DFT results

According to r²SCAN, NiCN$_{2}$ (Cmcm) (remark: doubtful) has a theoretical maximum bandgap in the neighbourhood of the Fermi energy of 1.757 eV and a theoretical energy separation between the highest filled and lowest empty states of 1.757 eV.